Computed values

[r2SCAN meta-GGA] Sr3CaO4 [Cmmm]: κ_lat along the a axis at 300 K from the phonon Boltzmann equation in r2SCAN = 7.08 W/m·K, lattice contribution to the thermal conductivity along b at 300 K (Boltzmann transport, r2SCAN meta-GGA) = 6.28 W/m·K, lattice thermal conductivity along the c axis at 300 K (BTE, r2SCAN) = 7.37 W/m·K, MFP below which phonons contribute 50% of κ_lat at 300 K (r²SCAN, BTE) = 51.0 nm, κ_L (avg., isotopically pure, 300 K, r2SCAN-BTE) = 6.93 W/m·K, proportion of heat-carrying phonon scattering due to four-phonon interactions in an r2SCAN BTE calculation at 300 K = 9.7 %
[r2SCAN meta-GGA] Ca2LaAgF8 [I4/mmm]: κ_lat along the a axis at 300 K from the phonon Boltzmann equation in r2SCAN = 2.90 W/m·K, lattice contribution to the thermal conductivity along b at 300 K (Boltzmann transport, r2SCAN meta-GGA) = 2.90 W/m·K, lattice thermal conductivity along the c axis at 300 K (BTE, r2SCAN) = 2.72 W/m·K, MFP below which phonons contribute 50% of κ_lat at 300 K (r²SCAN, BTE) = 17.6 nm, κ_L (avg., isotopically pure, 300 K, r2SCAN-BTE) = 2.84 W/m·K, proportion of heat-carrying phonon scattering due to four-phonon interactions in an r2SCAN BTE calculation at 300 K = 10.7 %
[r2SCAN meta-GGA] MgZn3Se4 [P-43m]: κ_lat along the a axis at 300 K from the phonon Boltzmann equation in r2SCAN = 13.22 W/m·K, lattice contribution to the thermal conductivity along b at 300 K (Boltzmann transport, r2SCAN meta-GGA) = 13.22 W/m·K, lattice thermal conductivity along the c axis at 300 K (BTE, r2SCAN) = 13.22 W/m·K, MFP below which phonons contribute 50% of κ_lat at 300 K (r²SCAN, BTE) = 108.0 nm, κ_L (avg., isotopically pure, 300 K, r2SCAN-BTE) = 13.94 W/m·K, proportion of heat-carrying phonon scattering due to four-phonon interactions in an r2SCAN BTE calculation at 300 K = 15.7 %
[r2SCAN meta-GGA] Cd5Te4S [R3m]: κ_lat along the a axis at 300 K from the phonon Boltzmann equation in r2SCAN = 3.66 W/m·K, lattice contribution to the thermal conductivity along b at 300 K (Boltzmann transport, r2SCAN meta-GGA) = 3.66 W/m·K, lattice thermal conductivity along the c axis at 300 K (BTE, r2SCAN) = 3.51 W/m·K, MFP below which phonons contribute 50% of κ_lat at 300 K (r²SCAN, BTE) = 138.6 nm, κ_L (avg., isotopically pure, 300 K, r2SCAN-BTE) = 3.65 W/m·K, proportion of heat-carrying phonon scattering due to four-phonon interactions in an r2SCAN BTE calculation at 300 K = 29.0 %
[r2SCAN meta-GGA] double perovskite La2MgGeO6: κ_lat along the a axis at 300 K from the phonon Boltzmann equation in r2SCAN = 2.73 W/m·K, lattice contribution to the thermal conductivity along b at 300 K (Boltzmann transport, r2SCAN meta-GGA) = 2.73 W/m·K, lattice thermal conductivity along the c axis at 300 K (BTE, r2SCAN) = 3.80 W/m·K, MFP below which phonons contribute 50% of κ_lat at 300 K (r²SCAN, BTE) = 6.4 nm, κ_L (avg., isotopically pure, 300 K, r2SCAN-BTE) = 3.12 W/m·K, proportion of heat-carrying phonon scattering due to four-phonon interactions in an r2SCAN BTE calculation at 300 K = 16.7 %
[r2SCAN meta-GGA] Cd2Ge2AsP3 [C2]: κ_lat along the a axis at 300 K from the phonon Boltzmann equation in r2SCAN = 10.45 W/m·K, lattice contribution to the thermal conductivity along b at 300 K (Boltzmann transport, r2SCAN meta-GGA) = 9.85 W/m·K, lattice thermal conductivity along the c axis at 300 K (BTE, r2SCAN) = 11.08 W/m·K, MFP below which phonons contribute 50% of κ_lat at 300 K (r²SCAN, BTE) = 310.4 nm, κ_L (avg., isotopically pure, 300 K, r2SCAN-BTE) = 10.79 W/m·K, proportion of heat-carrying phonon scattering due to four-phonon interactions in an r2SCAN BTE calculation at 300 K = 10.9 %
[r²SCAN+rVV10] Cu2CdGeTeSe3 [Cm]: κ_lat along the a axis at 300 K from the phonon Boltzmann equation in r2SCAN = 3.87 W/m·K, lattice contribution to the thermal conductivity along b at 300 K (Boltzmann transport, r2SCAN meta-GGA) = 4.03 W/m·K, lattice thermal conductivity along the c axis at 300 K (BTE, r2SCAN) = 3.55 W/m·K, MFP below which phonons contribute 50% of κ_lat at 300 K (r²SCAN, BTE) = 122.3 nm, κ_L (avg., isotopically pure, 300 K, r2SCAN-BTE) = 3.77 W/m·K, proportion of heat-carrying phonon scattering due to four-phonon interactions in an r2SCAN BTE calculation at 300 K = 15.2 %
[r2SCAN meta-GGA] Ag2PdO2 [Immm]: κ_lat along the a axis at 300 K from the phonon Boltzmann equation in r2SCAN = 9.39 W/m·K, lattice contribution to the thermal conductivity along b at 300 K (Boltzmann transport, r2SCAN meta-GGA) = 3.95 W/m·K, lattice thermal conductivity along the c axis at 300 K (BTE, r2SCAN) = 0.75 W/m·K, MFP below which phonons contribute 50% of κ_lat at 300 K (r²SCAN, BTE) = 6.6 nm, κ_L (avg., isotopically pure, 300 K, r2SCAN-BTE) = 4.76 W/m·K, proportion of heat-carrying phonon scattering due to four-phonon interactions in an r2SCAN BTE calculation at 300 K = 24.8 %
[r2SCAN meta-GGA] Li4GeO4 [Cmcm]: κ_lat along the a axis at 300 K from the phonon Boltzmann equation in r2SCAN = 9.96 W/m·K, lattice contribution to the thermal conductivity along b at 300 K (Boltzmann transport, r2SCAN meta-GGA) = 8.91 W/m·K, lattice thermal conductivity along the c axis at 300 K (BTE, r2SCAN) = 12.39 W/m·K, MFP below which phonons contribute 50% of κ_lat at 300 K (r²SCAN, BTE) = 33.7 nm, κ_L (avg., isotopically pure, 300 K, r2SCAN-BTE) = 10.61 W/m·K, proportion of heat-carrying phonon scattering due to four-phonon interactions in an r2SCAN BTE calculation at 300 K = 5.4 %
[r²SCAN+rVV10] NdGaTe2 [P21/m]: κ_lat along the a axis at 300 K from the phonon Boltzmann equation in r2SCAN = 1.24 W/m·K, lattice contribution to the thermal conductivity along b at 300 K (Boltzmann transport, r2SCAN meta-GGA) = 1.13 W/m·K, lattice thermal conductivity along the c axis at 300 K (BTE, r2SCAN) = 1.30 W/m·K, MFP below which phonons contribute 50% of κ_lat at 300 K (r²SCAN, BTE) = 30.6 nm, κ_L (avg., isotopically pure, 300 K, r2SCAN-BTE) = 1.23 W/m·K, proportion of heat-carrying phonon scattering due to four-phonon interactions in an r2SCAN BTE calculation at 300 K = 21.2 %
[r2SCAN meta-GGA] Sn7SiO16 [Immm]: κ_lat along the a axis at 300 K from the phonon Boltzmann equation in r2SCAN = 15.40 W/m·K, lattice contribution to the thermal conductivity along b at 300 K (Boltzmann transport, r2SCAN meta-GGA) = 16.35 W/m·K, lattice thermal conductivity along the c axis at 300 K (BTE, r2SCAN) = 17.97 W/m·K, MFP below which phonons contribute 50% of κ_lat at 300 K (r²SCAN, BTE) = 55.8 nm, κ_L (avg., isotopically pure, 300 K, r2SCAN-BTE) = 17.05 W/m·K, proportion of heat-carrying phonon scattering due to four-phonon interactions in an r2SCAN BTE calculation at 300 K = 5.0 %
[r2SCAN meta-GGA] HfSi2O6 [C2/c]: κ_lat along the a axis at 300 K from the phonon Boltzmann equation in r2SCAN = 9.17 W/m·K, lattice contribution to the thermal conductivity along b at 300 K (Boltzmann transport, r2SCAN meta-GGA) = 9.34 W/m·K, lattice thermal conductivity along the c axis at 300 K (BTE, r2SCAN) = 13.51 W/m·K, MFP below which phonons contribute 50% of κ_lat at 300 K (r²SCAN, BTE) = 43.7 nm, κ_L (avg., isotopically pure, 300 K, r2SCAN-BTE) = 10.48 W/m·K, proportion of heat-carrying phonon scattering due to four-phonon interactions in an r2SCAN BTE calculation at 300 K = 14.0 %
[r²SCAN+rVV10] InSnS3 [R-3]: κ_lat along the a axis at 300 K from the phonon Boltzmann equation in r2SCAN = 4.91 W/m·K, lattice contribution to the thermal conductivity along b at 300 K (Boltzmann transport, r2SCAN meta-GGA) = 4.91 W/m·K, lattice thermal conductivity along the c axis at 300 K (BTE, r2SCAN) = 0.80 W/m·K, MFP below which phonons contribute 50% of κ_lat at 300 K (r²SCAN, BTE) = 44.4 nm, κ_L (avg., isotopically pure, 300 K, r2SCAN-BTE) = 3.58 W/m·K, proportion of heat-carrying phonon scattering due to four-phonon interactions in an r2SCAN BTE calculation at 300 K = 8.7 %
[r²SCAN+rVV10] ZnBeTe2 [P-4m2]: κ_lat along the a axis at 300 K from the phonon Boltzmann equation in r2SCAN = 22.62 W/m·K, lattice contribution to the thermal conductivity along b at 300 K (Boltzmann transport, r2SCAN meta-GGA) = 22.62 W/m·K, lattice thermal conductivity along the c axis at 300 K (BTE, r2SCAN) = 18.85 W/m·K, MFP below which phonons contribute 50% of κ_lat at 300 K (r²SCAN, BTE) = 119.4 nm, κ_L (avg., isotopically pure, 300 K, r2SCAN-BTE) = 23.38 W/m·K, proportion of heat-carrying phonon scattering due to four-phonon interactions in an r2SCAN BTE calculation at 300 K = 11.7 %
[r2SCAN meta-GGA] NaInSn2 [P212121]: κ_lat along the a axis at 300 K from the phonon Boltzmann equation in r2SCAN = 1.05 W/m·K, lattice contribution to the thermal conductivity along b at 300 K (Boltzmann transport, r2SCAN meta-GGA) = 0.74 W/m·K, lattice thermal conductivity along the c axis at 300 K (BTE, r2SCAN) = 0.78 W/m·K, MFP below which phonons contribute 50% of κ_lat at 300 K (r²SCAN, BTE) = 26.7 nm, κ_L (avg., isotopically pure, 300 K, r2SCAN-BTE) = 0.86 W/m·K, proportion of heat-carrying phonon scattering due to four-phonon interactions in an r2SCAN BTE calculation at 300 K = 12.6 %
[r2SCAN meta-GGA] ZnInAsSe [R3m]: κ_lat along the a axis at 300 K from the phonon Boltzmann equation in r2SCAN = 8.98 W/m·K, lattice contribution to the thermal conductivity along b at 300 K (Boltzmann transport, r2SCAN meta-GGA) = 8.98 W/m·K, lattice thermal conductivity along the c axis at 300 K (BTE, r2SCAN) = 9.24 W/m·K, MFP below which phonons contribute 50% of κ_lat at 300 K (r²SCAN, BTE) = 101.2 nm, κ_L (avg., isotopically pure, 300 K, r2SCAN-BTE) = 9.17 W/m·K, proportion of heat-carrying phonon scattering due to four-phonon interactions in an r2SCAN BTE calculation at 300 K = 14.1 %
[r2SCAN meta-GGA] SrGa2As2 [P2/m]: κ_lat along the a axis at 300 K from the phonon Boltzmann equation in r2SCAN = 4.35 W/m·K, lattice contribution to the thermal conductivity along b at 300 K (Boltzmann transport, r2SCAN meta-GGA) = 5.77 W/m·K, lattice thermal conductivity along the c axis at 300 K (BTE, r2SCAN) = 3.87 W/m·K, MFP below which phonons contribute 50% of κ_lat at 300 K (r²SCAN, BTE) = 35.9 nm, κ_L (avg., isotopically pure, 300 K, r2SCAN-BTE) = 4.72 W/m·K, proportion of heat-carrying phonon scattering due to four-phonon interactions in an r2SCAN BTE calculation at 300 K = 5.2 %
[r²SCAN+rVV10] AgGaTeSe [Cc]: κ_lat along the a axis at 300 K from the phonon Boltzmann equation in r2SCAN = 0.95 W/m·K, lattice contribution to the thermal conductivity along b at 300 K (Boltzmann transport, r2SCAN meta-GGA) = 0.87 W/m·K, lattice thermal conductivity along the c axis at 300 K (BTE, r2SCAN) = 0.95 W/m·K, MFP below which phonons contribute 50% of κ_lat at 300 K (r²SCAN, BTE) = 12.7 nm, κ_L (avg., isotopically pure, 300 K, r2SCAN-BTE) = 0.93 W/m·K, proportion of heat-carrying phonon scattering due to four-phonon interactions in an r2SCAN BTE calculation at 300 K = 25.7 %
[r²SCAN+rVV10] Ge2Se3 [R-3m] (remark: without scattering by electrons; metallic, and in good metals electrons carry most of the heat; the lattice part leaves out scattering by electrons, so may be too high): κ_lat along the a axis at 300 K from the phonon Boltzmann equation in r2SCAN = 3.96 W/m·K, lattice contribution to the thermal conductivity along b at 300 K (Boltzmann transport, r2SCAN meta-GGA) = 3.96 W/m·K, lattice thermal conductivity along the c axis at 300 K (BTE, r2SCAN) = 0.81 W/m·K, κ_L (avg., isotopically pure, 300 K, r2SCAN-BTE) = 2.95 W/m·K, largest principal value of the lattice thermal conductivity tensor at 300 K from r²SCAN with van der Waals interactions = 4.0 W/m·K
[r²SCAN+rVV10] LaCuTeS [P21/c]: κ_lat along the a axis at 300 K from the phonon Boltzmann equation in r2SCAN = 1.75 W/m·K, lattice contribution to the thermal conductivity along b at 300 K (Boltzmann transport, r2SCAN meta-GGA) = 2.59 W/m·K, lattice thermal conductivity along the c axis at 300 K (BTE, r2SCAN) = 1.81 W/m·K, MFP below which phonons contribute 50% of κ_lat at 300 K (r²SCAN, BTE) = 30.4 nm, κ_L (avg., isotopically pure, 300 K, r2SCAN-BTE) = 2.06 W/m·K, proportion of heat-carrying phonon scattering due to four-phonon interactions in an r2SCAN BTE calculation at 300 K = 9.0 %
[r2SCAN meta-GGA] HfZr3O8 [P1]: κ_lat along the a axis at 300 K from the phonon Boltzmann equation in r2SCAN = 7.81 W/m·K, lattice contribution to the thermal conductivity along b at 300 K (Boltzmann transport, r2SCAN meta-GGA) = 8.80 W/m·K, lattice thermal conductivity along the c axis at 300 K (BTE, r2SCAN) = 7.74 W/m·K, MFP below which phonons contribute 50% of κ_lat at 300 K (r²SCAN, BTE) = 44.3 nm, κ_L (avg., isotopically pure, 300 K, r2SCAN-BTE) = 8.16 W/m·K, proportion of heat-carrying phonon scattering due to four-phonon interactions in an r2SCAN BTE calculation at 300 K = 2.5 %
[r2SCAN meta-GGA] AgGa3As2Se2 [P-4m2]: κ_lat along the a axis at 300 K from the phonon Boltzmann equation in r2SCAN = 3.09 W/m·K, lattice contribution to the thermal conductivity along b at 300 K (Boltzmann transport, r2SCAN meta-GGA) = 3.09 W/m·K, lattice thermal conductivity along the c axis at 300 K (BTE, r2SCAN) = 0.95 W/m·K, MFP below which phonons contribute 50% of κ_lat at 300 K (r²SCAN, BTE) = 13.3 nm, κ_L (avg., isotopically pure, 300 K, r2SCAN-BTE) = 2.40 W/m·K, proportion of heat-carrying phonon scattering due to four-phonon interactions in an r2SCAN BTE calculation at 300 K = 22.0 %
[r²SCAN+rVV10] La3InSe6 [Cmc21]: κ_lat along the a axis at 300 K from the phonon Boltzmann equation in r2SCAN = 2.24 W/m·K, lattice contribution to the thermal conductivity along b at 300 K (Boltzmann transport, r2SCAN meta-GGA) = 1.85 W/m·K, lattice thermal conductivity along the c axis at 300 K (BTE, r2SCAN) = 2.34 W/m·K, MFP below which phonons contribute 50% of κ_lat at 300 K (r²SCAN, BTE) = 60.6 nm, κ_L (avg., isotopically pure, 300 K, r2SCAN-BTE) = 2.16 W/m·K, proportion of heat-carrying phonon scattering due to four-phonon interactions in an r2SCAN BTE calculation at 300 K = 5.1 %
[r²SCAN+rVV10] chalcopyrite LiAlTe2: κ_lat along the a axis at 300 K from the phonon Boltzmann equation in r2SCAN = 5.64 W/m·K, lattice contribution to the thermal conductivity along b at 300 K (Boltzmann transport, r2SCAN meta-GGA) = 5.64 W/m·K, lattice thermal conductivity along the c axis at 300 K (BTE, r2SCAN) = 7.56 W/m·K, MFP below which phonons contribute 50% of κ_lat at 300 K (r²SCAN, BTE) = 81.4 nm, κ_L (avg., isotopically pure, 300 K, r2SCAN-BTE) = 6.54 W/m·K, proportion of heat-carrying phonon scattering due to four-phonon interactions in an r2SCAN BTE calculation at 300 K = 15.0 %
[r2SCAN meta-GGA] Ca3Al2As4 [C2/c]: κ_lat along the a axis at 300 K from the phonon Boltzmann equation in r2SCAN = 2.10 W/m·K, lattice contribution to the thermal conductivity along b at 300 K (Boltzmann transport, r2SCAN meta-GGA) = 2.30 W/m·K, lattice thermal conductivity along the c axis at 300 K (BTE, r2SCAN) = 1.82 W/m·K, MFP below which phonons contribute 50% of κ_lat at 300 K (r²SCAN, BTE) = 20.0 nm, κ_L (avg., isotopically pure, 300 K, r2SCAN-BTE) = 2.08 W/m·K, proportion of heat-carrying phonon scattering due to four-phonon interactions in an r2SCAN BTE calculation at 300 K = 19.7 %
[r2SCAN meta-GGA] Ca6HfS8 [Fm-3m]: κ_lat along the a axis at 300 K from the phonon Boltzmann equation in r2SCAN = 5.45 W/m·K, lattice contribution to the thermal conductivity along b at 300 K (Boltzmann transport, r2SCAN meta-GGA) = 5.45 W/m·K, lattice thermal conductivity along the c axis at 300 K (BTE, r2SCAN) = 5.45 W/m·K, MFP below which phonons contribute 50% of κ_lat at 300 K (r²SCAN, BTE) = 26.8 nm, κ_L (avg., isotopically pure, 300 K, r2SCAN-BTE) = 5.54 W/m·K, proportion of heat-carrying phonon scattering due to four-phonon interactions in an r2SCAN BTE calculation at 300 K = 6.3 %
[r²SCAN+rVV10] Cs2Pt3Se4 [Fmmm]: κ_lat along the a axis at 300 K from the phonon Boltzmann equation in r2SCAN = 2.89 W/m·K, lattice contribution to the thermal conductivity along b at 300 K (Boltzmann transport, r2SCAN meta-GGA) = 2.62 W/m·K, lattice thermal conductivity along the c axis at 300 K (BTE, r2SCAN) = 0.48 W/m·K, MFP below which phonons contribute 50% of κ_lat at 300 K (r²SCAN, BTE) = 16.7 nm, κ_L (avg., isotopically pure, 300 K, r2SCAN-BTE) = 2.03 W/m·K, proportion of heat-carrying phonon scattering due to four-phonon interactions in an r2SCAN BTE calculation at 300 K = 15.3 %
[r²SCAN+rVV10] RbPSe3 [P3121]: κ_lat along the a axis at 300 K from the phonon Boltzmann equation in r2SCAN = 0.25 W/m·K, lattice contribution to the thermal conductivity along b at 300 K (Boltzmann transport, r2SCAN meta-GGA) = 0.25 W/m·K, lattice thermal conductivity along the c axis at 300 K (BTE, r2SCAN) = 0.40 W/m·K, MFP below which phonons contribute 50% of κ_lat at 300 K (r²SCAN, BTE) = 5.5 nm, κ_L (avg., isotopically pure, 300 K, r2SCAN-BTE) = 0.30 W/m·K, proportion of heat-carrying phonon scattering due to four-phonon interactions in an r2SCAN BTE calculation at 300 K = 24.1 %
[r²SCAN+rVV10] Mg2In2SeS4 [P-3m1]: κ_lat along the a axis at 300 K from the phonon Boltzmann equation in r2SCAN = 9.02 W/m·K, lattice contribution to the thermal conductivity along b at 300 K (Boltzmann transport, r2SCAN meta-GGA) = 9.02 W/m·K, lattice thermal conductivity along the c axis at 300 K (BTE, r2SCAN) = 1.60 W/m·K, MFP below which phonons contribute 50% of κ_lat at 300 K (r²SCAN, BTE) = 42.1 nm, κ_L (avg., isotopically pure, 300 K, r2SCAN-BTE) = 6.61 W/m·K, proportion of heat-carrying phonon scattering due to four-phonon interactions in an r2SCAN BTE calculation at 300 K = 10.5 %
[r2SCAN meta-GGA] Li2CdO2 [P-3m1]: κ_lat along the a axis at 300 K from the phonon Boltzmann equation in r2SCAN = 7.22 W/m·K, lattice contribution to the thermal conductivity along b at 300 K (Boltzmann transport, r2SCAN meta-GGA) = 7.22 W/m·K, lattice thermal conductivity along the c axis at 300 K (BTE, r2SCAN) = 5.49 W/m·K, MFP below which phonons contribute 50% of κ_lat at 300 K (r²SCAN, BTE) = 32.9 nm, κ_L (avg., isotopically pure, 300 K, r2SCAN-BTE) = 6.73 W/m·K, proportion of heat-carrying phonon scattering due to four-phonon interactions in an r2SCAN BTE calculation at 300 K = 6.6 %
[r²SCAN+rVV10] CrOF [Pmmn] (remark: without scattering by spins): κ_lat along the a axis at 300 K from the phonon Boltzmann equation in r2SCAN = 91.18 W/m·K, lattice contribution to the thermal conductivity along b at 300 K (Boltzmann transport, r2SCAN meta-GGA) = 45.84 W/m·K, lattice thermal conductivity along the c axis at 300 K (BTE, r2SCAN) = 6.41 W/m·K, κ_L (avg., isotopically pure, 300 K, r2SCAN-BTE) = 48.29 W/m·K, largest principal value of the lattice thermal conductivity tensor at 300 K from r²SCAN with van der Waals interactions = 91.2 W/m·K
[r2SCAN meta-GGA] NdZnAsO [P4/nmm]: κ_lat along the a axis at 300 K from the phonon Boltzmann equation in r2SCAN = 7.79 W/m·K, lattice contribution to the thermal conductivity along b at 300 K (Boltzmann transport, r2SCAN meta-GGA) = 7.79 W/m·K, lattice thermal conductivity along the c axis at 300 K (BTE, r2SCAN) = 2.96 W/m·K, MFP below which phonons contribute 50% of κ_lat at 300 K (r²SCAN, BTE) = 18.6 nm, κ_L (avg., isotopically pure, 300 K, r2SCAN-BTE) = 6.26 W/m·K, proportion of heat-carrying phonon scattering due to four-phonon interactions in an r2SCAN BTE calculation at 300 K = 8.0 %